Computed values

According to LDA, Bi$_4$Sb$_4$Se$_3$S$_3$Te$_6$ (No. 6) (remark: doubtful: it includes the strain energy of another functional's geometry) has an E$_{mix}$ (ref. Bi$_2$Sb$_2$S$_3$Te$_3$ and Bi$_2$Sb$_2$Se$_3$Te$_3$, both R3m) of 4.399 meV atom⁻¹.